DFT results

With r2SCAN, we obtain for SrFeN3 [Cmcm] a CBM effective mass of 1.20 m0.
With r2SCAN+U, we obtain for KVMoF6 [P312, trigonal] a CBM effective mass of 0.75 m0.
Calculations on SnSO4 [P21/c] with r2SCAN yield a CBM effective mass of 0.95 m0.
With r2SCAN+rVV10, we obtain for C11H14Cl2O [P21, monoclinic] a CBM effective mass of 10.00 m0.